DFT results

PBEsol run on Cr₆FeCoB₄ (Amm2, no. 38) finished: formation energy = -0.41 eV per atom
rev-vdW-DF2 run on 2H-tantalum disulfide, Pb-for-Ta substitution, sublattice concentration 1/8 (remark: doubtful: the cells may differ in a second way, such as a distortion that only some of them made, so their differences needn't come from the stated change) finished: electronic density of states near the Fermi level (within about 0.4 eV) = 0.605 states/eV per atom
r2SCAN run on Ta₆VFe (I4/mmm, no. 139) finished: calculated E_gap = 0.00 eV
r2SCAN run on Cr₅Al (P4/mmm, no. 123), (101) surface plane, 5.5 Å thick film (remark: doubtful) finished: electronic density of states near the Fermi level (within about 0.2 eV) = 0.559 states/eV per atom, spin polarisation near the Fermi level = -13.08 %, maximum atom-resolved spin moment = 3.783 Bohr magnetons
MN15-L run on Zr8In2C3N3 (P-3m1), Pb substituting for Zr (next to 6 C), 1 in 24 finished: electronic density of states near the Fermi level (within about 0.4 eV) = 0.309 states/eV per atom
LDA run on Ga4N2PAs (Cm) finished: electronic density of states near the Fermi level (within about 0.2 eV) = 0.105 states/eV per atom
PBEsol run on Fe₃Al₄ (C2/m, no. 12), Sn-for-Al substitution (10-fold site), Sn doping level: 8.33% finished: electronic density of states near the Fermi level (within about 0.4 eV) = 0.649 states/eV per atom, spin polarisation near the Fermi level = -37.14 %, net μ_spin per cell = 14.46 Bohr magnetons, maximum atom-resolved spin moment = 1.964 Bohr magnetons
HSEsol run on BaZnP, (010) film, thickness: approx. 12 Å, indexing: ordered cell, substitution: Cd for outermost Zn finished: electron affinity = 2.63 eV